First-principles data

isolated neutral Ar–Se diatomic system, positive sign corresponds to δ+ on Se, lowest electronic state obtained by scalar-relativistic r²SCAN → electric dipole moment μ(r = 1.8 Å) -3.16 D, electric dipole moment μ(r = 2 Å) -2.93 D, electric dipole moment μ(r = 2.2 Å) -2.60 D, electric dipole moment μ(r = 2.4 Å) -1.49 D, electric dipole moment μ(r = 2.6 Å) -1.07 D, electric dipole moment μ(r = 2.8 Å) -0.74 D